DFT results

| formula | case | functional | remark | result |
|---|---|---|---|---|
| zircon-type HfSiO4 | fluorine replacing oxygen complexed with phosphorus replacing silicon, charge -1, spin 1/2, about C1 symmetry, nucleus: O with 1 Si at 1.66 Å and 2 Hf at 2.07 to 2.28 Å, 2.87 Å from the atom with the most spin | PBEsol on HSE06 geometries | this charge is never the stable one | ¹⁷O isotropic hyperfine coupling constant -13.5 MHz; ¹⁷O anisotropic HFCC A_aniso (A∥ = A_iso + 2A_aniso) -1.79 MHz; oxygen-17 quadrupole coupling constant (QCC) 2.88 MHz; site spin magnetisation (Voronoi-cell integration) 0.016 electrons |
| β-Si3N4(0001) with surface densities of 6.0 nm⁻² for NH2 and 6.0 nm⁻² for NH | band of the symmetric N-H stretch of weakly hydrogen-bonded NH2 bonded to Si (6 modes per cell) at the reacting site before the step N-H* + HfBr4 → N-HfBr3* + HBr, 1.5 nm² surface cell | PBEsol | such values missed their lab check in r2SCAN+rVV10 | ω_harm (intensity-weighted mean) 3368 cm⁻¹ |